Simulation summary

rev-vdW-DF2 predicts that the reaction Ru(cymene)(chd)* + O* → Ru(chd)* + cyclo[C(CH(CH3)2)CHCHC(CH3)(O)CHCH]* on Ru(10-15) precovered with 5.9 O per nm² (1.69 nm² cell, chd: 1,3-cyclohexadiene, cymene: p-cymene) (remark: the layer rearranges into a higher form than its reference, and a lower one may exist; the search may have missed a lower arrangement of the layer; an earlier saddle may be higher) has a ruthenium-carbon distance in the activated complex (bond being broken) of 3.64 angstrom, a d(C–O) at the transition state for the incipient bond of 1.84 angstrom, an abs(ν_imag) at the TS, rigid slab of 335 cm^-1, a net Bader charge on the adsorbate in the activated complex of -0.79 e and a zero-point energy contribution to the forward activation barrier of -0.01 eV.
HSE06 predicts that a substitutional Rh impurity at the Zr site (Rh_Zr) in ferroelectric orthorhombic zirconium dioxide (remark: less sure for a partly filled d or f shell; an unsure finite-size correction; the host's gap may be too narrow) has a (3-/5-) CTL above the VBM of 4.76 eV and a (3-/5-) CTL below the CBM of 0.77 eV.
r2SCAN ΔSCF on r2SCAN+rVV10 geometries gives a C atom (bonded to 3 F and C; one of 2 alike) of intact adsorbed hexafluoroacetylacetone (enol) on hydroxylated hexagonal La2O3(0001) (10.0 OH/nm²) (surface coverage 0.83 nm⁻²) (remark: not checked against measurements; one of several forms of this termination; the surface is metastable, as it has a lower form; a bond of the surface opens; a little less sure, as it converged slowly) a core-level shift of C 1s with respect to the C bonded to 3 F and C in gaseous hexafluoroacetylacetone, averaged over 2 such atoms of -3.23 eV and a final-state (screening) part of the C 1s shift (relative to C bonded to 3 F and C in gaseous Hhfac, a mean over 2 such atoms) of -1.18 eV.
HSE06 ΔSCF on r2SCAN geometries predicts that the O atom (of those within 4 Å) whose 1s level changes most at an O vacancy (charge 0) in glassy In2O3 (remark: not checked against measurements; a learned potential made the glass; most sites may ionize in a larger cell; some sites aren't minima in HSE06; some sites include a lasting rearrangement of the glass) has a mean O 1s core-level binding-energy shift over 21 sites (relative to the O mean in the defect-free film) of 0.04 eV, a ΔBE(O 1s) relative to the O mean in the defect-free film (min of 21 sites) of -0.34 eV, an O 1s core-level shift (CLS) from the mean O 1s BE of the defect-free film, maximum across 21 sites of 0.55 eV, a 1σ of the O 1s CLS (N = 21 sites) of 0.29 eV, a mean O 1s core-level binding-energy shift over the 8 sites bonded to 3 In (relative to the O mean in the defect-free film) of -0.10 eV and a mean O 1s core-level binding-energy shift over the 13 sites bonded to 4 In (relative to the O mean in the defect-free film) of 0.12 eV.